Simulation summary

When the Li_Ga–H_i complex in wurtzite gallium mononitride (P63mc) (charge -1, C3v symmetry) is calculated with RPBE at r²SCAN's lattice, the length of the defect's H-N bond is 1.016 Å and the length of the defect's Li-H bond is 1.792 Å. When Sc on Al's site next to interstitial H in wurtzite AlN (P63mc) (charge +1, Cs symmetry) is calculated with RPBE at r²SCAN's lattice, the length of the defect's H-N bond is 1.038 Å and the H···N distance from the defect H atom to the nearest acceptor it points toward is 2.132 Å.